With HISS, we obtain for monoclinic Al2NP (010) (space group Cm) (8.7 Å thick) a CBM depth below vacuum of 3.74 eV.
Calculations on the neutral Ca vacancy (VCa) in rhombohedral BaCaSbBr (space group R-3m) (32 atoms per supercell) with DFT (PBEsol) yield a theoretical largest energy gap near the Fermi level of 1.551 eV and a theoretical HOMO-LUMO gap of 0.086 eV.